Calculated properties

Q: What does harmonic transition-state theory on rev-vdW-DF2 give for the dissociation step Si3H8(ad) → SiH3SiH2(ad) + SiH3(ad) on Ni/Si-terminated NiSi(111) precovered with 2.6 × 10¹⁴ Si atoms/cm² (A = 1.16 nm²) (remark: this method missed its lab check on clean surfaces' barriers; DFT didn't follow the whole path)?
A: The log10 of the forward rate constant in s⁻¹ at 200 °C is 5.1, the log10 of the forward rate constant in s⁻¹ at 300 °C is 6.0, the log10 of the forward rate constant in s⁻¹ at 400 °C is 6.7, the log10(k_rev/s⁻¹) at 300 °C, per site at unit coverages is -2.2 and the base-10 logarithm of the reactive sticking coefficient at 300 °C is -6.1.